We ran r²SCAN on VFeRhPt (Pmmm, orthorhombic) (ε_[001] = +0.5%, uniaxial) (remark: doubtful) and found that its electronic density of states near the Fermi level (within about 0.2 eV) is 0.505 states/eV per atom, its mean magnitude of the group velocity on the Fermi surface is 3.930 10⁵ m/s, its near-EF spin polarization is -75.39 %, its highest spin moment of any atom is 3.152 μB, its E_strained − E_unstrained is 0.244 meV/atom and its uniaxial stress σ (positive in tension) is 1.032 GPa.
We ran HSE06 on WTiPd4 (P4/mmm) and found that its electronic density of states near the Fermi level (within about 0.2 eV) is 0.635 states/eV per atom.
When Hf2GeN (P6_3/mmc, hexagonal) ((0001) biaxial strain, ε = -2.4%) is calculated with r²SCAN, the electronic density of states near the Fermi level (within about 0.2 eV) is 0.325 states/eV per atom, the E_strained − E_unstrained is 11.85 meV/atom and the ⟨σ∥⟩ (tension positive) is -5.335 GPa.
When Ba4AsP (P4/mmm, tetragonal) is calculated with r²SCAN, the electronic density of states near the Fermi level (within about 0.2 eV) is 0.609 states/eV per atom, the ħω_p (directional average) is 2.556 eV, the ħω_p,ab is 2.554 eV, the intraband plasma energy for polarisation parallel to the c axis is 2.562 eV, the direction-averaged resistivity scaling figure of merit (ρ0λ) is 32.85 10⁻¹⁶ Ω m² and the product of resistivity and electron mean free path in the ab plane is 32.39 10⁻¹⁶ Ω m².
When ZrNbRu2 (Fm-3m, cubic) is calculated with optB88-vdW, the electronic density of states near the Fermi level (within about 0.2 eV) is 0.998 states/eV per atom and the mean magnitude of the group velocity on the Fermi surface is 3.403 10⁵ m/s.
When Zr6NiGa2 (P-62m, hexagonal) (under 2 GPa) is calculated with HSE06 (remark: doubtful: the k-mesh, or the interpolation on it, may be too coarse), the electronic density of states near the Fermi level (within about 0.2 eV) is 0.892 states/eV per atom.
We ran PBEsol on Sc2IrAg (Fm-3m, cubic) and found that its electronic density of states near the Fermi level (within about 0.2 eV) is 0.609 states/eV per atom, its mean magnitude of the group velocity on the Fermi surface is 4.720 10⁵ m/s, its ħω_p (directional average) is 4.663 eV and its direction-averaged resistivity scaling figure of merit (ρ0λ) is 11.97 10⁻¹⁶ Ω m².
When Ta3Rh5 (Cmmm) (+1.6% biaxial strain in the (001) plane, other dimensions held) is calculated with BEEF-vdW, the electronic density of states near the Fermi level (within about 0.2 eV) is 0.862 states/eV per atom, the E_strained − E_unstrained is 11.39 meV/atom and the ⟨σ∥⟩ (tension positive) is 7.453 GPa.
We ran mBEEF on Zr4AgGa (I422, tetragonal) (ε_[100] = -1.6%, uniaxial) and found that its electronic density of states near the Fermi level (within about 0.2 eV) is 1.142 states/eV per atom.
We ran WC on Ta2WTiC4 (Cmmm) and found that its electronic density of states near the Fermi level (within about 0.2 eV) is 0.319 states/eV per atom.
We ran HSE06 on NbTi2MoB4 (Amm2, orthorhombic) (at the lattice parameters of NbW2MoB4) and found that its electronic density of states near the Fermi level (within about 0.2 eV) is 0.239 states/eV per atom.
When Ta2N (P6_3/mmc, hexagonal) is calculated with revTPSS, the electronic density of states near the Fermi level (within about 0.2 eV) is 0.498 states/eV per atom.